{"compound": "tetragonal VCd2O4", "space_group": "#138", "method": "r2SCAN+U", "volume [A^3/atom]": 11.9}
{"compound": "tetragonal Mo2BaKO6", "space_group": "#119", "method": "r2SCAN+U", "ρ [g/cm^3]": 5.95}
{"compound": "LaCrOTe", "space_group": "P4/nmm", "method": "DFT-r2SCAN", "maximum atomic magnetic moment μ_max [μB]": 3.82, "spontaneous magnetization [T]": 0.00, "E(lowest non-FM order) − E(FM) [meV per magnetic atom]": -440.1}
{"compound": "CuAlSiSe4", "space_group": "P222", "method": "HSEsol", "formation enthalpy [eV/atom]": -0.65}
{"compound": "trigonal Mo2LuCsO8", "space_group": "#164", "method": "DFT-HSE06", "magnetic moment per atom [μ_B/atom]": 0.00}
{"compound": "monoclinic Hg2CuCsI6", "space_group": "#4", "method": "r2SCAN+rVV10", "ρ [g/cm^3]": 5.71, "cohesive energy of the solid [eV/atom]": 2.09}
{"compound": "orthorhombic VScMgO4", "space_group": "#74", "method": "DFT-r2SCAN", "magnetic moment per atom [μ_B/atom]": 0.00}
{"compound": "orthorhombic TbTlF6", "space_group": "#38", "method": "DFT-HSE06", "remark": "4f levels left out", "calculated VBM–CBM gap [eV]": 4.31}
{"compound": "LaScAl2", "space_group": "P4/mmm", "method": "DFT-r2SCAN", "volume [A^3/atom]": 23.3}
{"compound": "trigonal Mn2Se3", "space_group": "#164", "system": "transition: Curie", "method": "r2SCAN linear response, Monte Carlo", "Curie temperature from linear-response exchange parameters [K]": 690}
{"compound": "monoclinic TiCo3O5", "space_group": "#5", "method": "r2SCAN+U", "volume [A^3/atom]": 10.3}
{"compound": "rhombohedral AuBiS2", "space_group": "#166", "method": "DFT-r2SCAN", "magnetic moment per atom [μ_B/atom]": 0.00}
{"compound": "RbInS2", "space_group": "I-42d", "method": "DFT-r2SCAN", "calculated VBM–CBM gap [eV]": 2.35}
{"compound": "LiCaYF6", "space_group": "P3", "method": "DFT-r2SCAN", "volume [A^3/atom]": 11.4}
{"compound": "cubic Mn3CBi", "space_group": "#221", "method": "DFT-r2SCAN", "volume [A^3/atom]": 14.8}
{"compound": "hexagonal Cr2RbAsSe2", "space_group": "#187", "system": "transition: Néel", "method": "r2SCAN+rVV10 fit to orders, mean field", "Néel temperature in the mean-field approximation from a fit to the energies of magnetic configurations [K]": 735}